Simulation summary

Within r²SCAN+U, Li6Mn2O7 in C2/c, monoclinic is found to have a bulk modulus K of 128 GPa.
Within DFT (r2SCAN), Au2Ti in I4/mmm, tetragonal (NSP calculation) is found to have a ΔH_f of -0.46 eV per atom.
Interstitial H in Ga2LaPt in Cmcm, orthorhombic was studied in DFT (r2SCAN), where its E_b of one added H atom equals 0.50 eV, its relaxation volume Ω_rel of an interstitial hydrogen atom equals 0.4 Å³ and its change in total magnetization of the cell upon insertion of one H atom equals 0.00 μB.
HgMg2S3 in Fdd2, orthorhombic was studied in a calculation of effective masses (r²SCAN on HSE06's structure, without spin-orbit coupling), where its electron density-of-states effective mass equals 0.27 m₀, its density of states effective mass of holes m_dh equals 2.25 m₀, its ⟨m_h*⟩ equals 1.54 m₀, its minimum energy separation to the next conduction band for states near the CBM equals 0.94 eV, its smallest principal value of the conduction-band effective mass tensor equals 0.25 m₀ and its m*_e along the heaviest axis equals 0.30 m₀.
Within hybrid DFT (HSE06), CaAl2Se2S2 in Cccm is found to have a calculated E_g^dir of 4.44 eV, a calculated fundamental gap including spin–orbit effects of 4.29 eV, a ρ of 3.16 g/cm^3 and a formation energy ΔE_cp relative to the most competing phases of 11 meV/atom.
Sr2ZnAsN in P21/m was studied in DFT (r2SCAN), where its bulk modulus K equals 56 GPa.
a Mg2PdSc2(001) slab in I4/mmm, tetragonal was studied in DFT (r2SCAN), where its work function φ equals 3.03 eV.
Within hybrid DFT (HSE06), stannite-type CuGaS4Zn2 is found to have a calculated E_g^dir of 2.63 eV.
Within r²SCAN+U, Ruddlesden-Popper dicalcium manganate in I4_1/acd, tetragonal is found to have a weighted surface energy of the Wulff shape of 1.078 J m⁻², a percentage area of the main crystallographic form in the equilibrium habit of 40 %, a flatness of the minimum-surface-energy crystal shape of 1.22, a Wulff shape elongation of 1, a Wulff shape sphericity Ψ of 0.86 and an E_f of a 5 nm nanoparticle of -2.676 eV per atom.
Within the study of doping limits (r²SCAN+rVV10, against HSE06's band edges), Ba2S3Zn in Pnma, orthorhombic is found to have an n-type dopability limit below the conduction-band minimum (CBM) of 0.16 eV, a p-type Fermi-level pinning energy above the valence-band maximum of 0.14 eV and a higher of the two doping limits, each measured into the gap from its band edge of 0.16 eV.
MgV2O5 in Pmmn was studied in r²SCAN+U, where its max. atomic moment equals 0.72 μB, its magnetization equals 0.00 T and its lowest energy among non-FM spin configurations, referenced to FM equals -7.1 meV per magnetic atom.
KCu4(PO4)3 in P-1 was studied in DFT (r2SCAN), where its bulk modulus K equals 81 GPa.